Computed values

manganese silver iridium nitride Mn9AgIr2N3 in No. 164; SevenNet-l3i5 (machine-learned potential); bulk modulus 229 GPa
zinc-blende InSb in No. 216, (110) slab, 9.4 Å slab; GGA-PBE; mean distance to the nearest neighbour 2.856 Å; distance between the film's outermost nuclei 7.669 Å; shortest distance between two atoms 2.845 Å
Li4H8O4I2BrCl in No. 6; MACE-MPA-0 (machine-learned potential); shear modulus (Hill average) 8.37 GPa; Young's modulus (Hill average) 22.09 GPa; highest zone-centre vibration of the computed cell 3477 cm⁻¹; Poisson's ratio (Hill average) 0.320; longitudinal speed of sound in a polycrystal 3.455 km/s; transverse speed of sound in a polycrystal 1.779 km/s
Ag-Au-In compound AgAu4In5 in No. 6; r²SCAN; mean distance from Ag to its 10 nearest neighbours 3.014 Å; mean distance from Au to its 10 nearest neighbours 2.993 Å
Y3Sc3FeP2 in Amm2; LAK; formation energy -0.58 eV/atom
titanium antimonide Ti3Sb in No. 223; optB88-vdW (remark: doubtful: the average over energy may be far from the value at the Fermi level itself, and can even change the other way); density of states within about 0.4 eV of the Fermi level 1.535 states/eV per atom
ordered In0.5Al0.5P in No. 8; r²SCAN; volume 22.9 Å³/atom
lanthanum lutetium oxide LaLuO3 in No. 11, (010) slab, 7.5 Å slab; MACE-MPA-0 (machine-learned potential); surface energy 1.02 J/m2
beta-SiC, (110) slab, 15.5 Å film with H-terminated surfaces; GGA-PBEsol; electron affinity 3.47 eV
ordered InSe0.75S0.25 in No. 8; MACE-MPA-0+D3(BJ) (machine-learned potential); formation energy -0.53 eV/atom
ordered Cd0.5Hg0.5S in No. 25, arsenic incorporated on the sulfur sublattice (As_S) (site 2 of 6), 16.7% As doping; rSCAN; calculated gap between filled and empty levels 0.000 eV
MoSSe in No. 186, sheet, 2L; LDA; cleavage energy 0.35 J/m2
cobalt copper silicide CoCuSi2 in No. 26; PET-OMat-S (machine-learned potential) (remark: doubtful: it relaxed to a cell whose proportions differ from the given one's by over 8%); shear modulus (Hill average) 59.07 GPa; Young's modulus (Hill average) 155.8 GPa; Poisson's ratio (Hill average) 0.319
ZrHf2CN2 in No. 164, (10-10) slab, 11.3 Å slab; r²SCAN (remark: doubtful: it includes the strain energy of another functional's geometry); surface energy 2.83 J/m2
hafnium nickel phosphide Hf4NiP in No. 124, (101) slab, 8.0 Å slab; optB86b-vdW (remark: doubtful: it includes the strain energy of another functional's geometry); surface energy 2.14 J/m2
SrEuAsI in No. 160, (11-20) slab, 8.9 Å slab; HSE; net magnetic moment 1.75 μB/atom
BiSbBr6 in No. 5, sheet, 1 ML; PBE+D3(BJ); calculated smallest direct gap 2.678 eV
lead iodide PbI2 in No. 186, sheet, 3L; PET-MAD-S 1.6+D3(BJ) (machine-learned potential); cleavage energy 0.19 J/m2
ZnCaCd2Mg2O6 in No. 8; LDA; mean electron effective mass 0.23 m_e
ZnSiTe3 in No. 160; rev-vdW-DF2; lattice constant a 4.012 Å; lattice constant c 27.42 Å; density 6.207 g/cm³; mean distance to the nearest neighbour 2.748 Å; mean spacing of the layers 9.141 Å
iridium nickel silicide IrNiSi2 in No. 26, (010) slab, 17.9 Å slab; GGA-PBE; work function 4.67 eV
ordered Sn0.5Ge0.5Se0.5Te0.5 in No. 6, sheet, 1 ML; LDA (remark: doubtful); ionization energy 4.11 eV
rock-salt SnP in Fm-3m, neutral O interstitial, 32-atom cell; GGA-PBEsol; largest shift of a host atom 0.670 Å
silver copper oxide AgCu3O2 in No. 166; GGA-PBE (remark: without LO-TO splitting); highest zone-center phonon frequency 608 cm-1